DFT results

Task: estimate the r²SCAN on HSE06 geometries result for a vacancy–Ga defect pair ($\mathrm{Va_{O}}$–$\mathrm{Ga_{Zr}}$) in monoclinic ZrO$_{2}$ (charge 0, spin 1/2, on the O site with 3 Zr at a mean 2.09 Å, about C1 symmetry, nucleus: Zr with 6 O at 2.04 to 2.28 Å, 3.48 Å from the atom with the most spin) (remark: hardly checked against measurements for such a metal; this charge is never the stable one; the orbital term is left out, and may be large; the isotropic part lacks core polarization; in a test radical the isotropic part was over 25% off the all-electron value).
Answer: ⁹¹Zr anisotropic hyperfine coupling constant b (A∥ = a + 2b) -9.27 MHz